Calculated properties

Formula	Symmetry	Theory	Average volume per atom [Å3/atom]
BaKBP2O8	Cc	DFT (r2SCAN)	14.4